DFT results

Crystal & Space group & Case & Theory & Remark & Magnetic moment per atom [Bohr magnetons per atom] \\
\hline
UO2Cl & - & free-standing 2D crystal & HSE06 & - & 0.25 \\
Fe3Ni & R-3m, No. 166 & - & PBEsol+SOC & - & 2.11 \\
GdPdAl & - & (10-10) film, about 12 Å thick, with Lu for the outermost Gd & PBEsol & - & 1.59 \\
Rh4Co5 & I4/mmm, No. 139 & - & r2SCAN & - & 1.51 \\
SrCoNiP2 & I-4m2, No. 119 & - & OFR2 & - & 0.20 \\
V2Ti2O7 & P-1, No. 2 & - & LDA & - & 0.36 \\
CoPt5Ni6 & Immm, No. 71 & - & PBEsol & - & 0.61 \\
MnCo3Ga2 & Cmmm & (010) surface, 11.9 Å film & HSE06 & doubtful: the cells may be in different spin or electronic states, so their differences needn't come from the stated change & 1.27 \\